First-principles data

At the PBE level, InAlAsSb(110) [P2221, #17] (13.1 Å thick) shows a VBM depth below vacuum of 4.87 eV.

According to PBE0@PBE, a sheet of 1T-HfS2 [P-3m1] (2 layers) has a VBM depth below vacuum of 7.21 eV.

At the PBEsol+D3 level, Ga4AlPAs4(100) [Imm2, #44] (8.0 Å thick) shows a VBM depth below vacuum of 5.08 eV.

According to LAK, a sheet of PbBr2 [Cmce] (4 layers) has a VBM depth below vacuum of 7.25 eV.

According to PBE, a 2D slab of Hf2ZrS5Se [Cm, #8] (1-layer-thick film) has a VBM depth below vacuum of 6.27 eV.

At the PBE+D3(BJ) level, a (11-20) slab of NaLaO2 (sodium lanthanum oxide) [R-3m, #166] (7.2 Å thick) shows a VBM depth below vacuum of 3.65 eV.

At the PBEsol level, the (001) surface of BaLa2HfO6 [P21/c] (13.1 Å film) shows a VBM depth below vacuum of 3.93 eV.

According to rev-vdW-DF2, a (110) slab of HfSnS4 (hafnium tin sulfide) [Imma, #74] (10.2 Å thick) has a VBM depth below vacuum of 6.39 eV.

According to HSE06@PBE, a sheet of SnSSe [P21/m] (1 layer) has a VBM depth below vacuum of 6.61 eV.

At the LDA level, a 2D slab of Pt2SSe3 [Pm, #6] (1-layer-thick film) (remark: doubtful) shows a VBM depth below vacuum of 6.17 eV.

According to r2SCAN, a Mo-on-W substitution (Mo_W) in a sheet of WS2 (tungsten sulfide) (substituted fraction x = 1/12) has a VBM depth below vacuum of 5.95 eV.

According to PBEsol, Al2CTe(11-20) [R3m, #160] (7.2 Å thick) has a VBM depth below vacuum of 4.71 eV.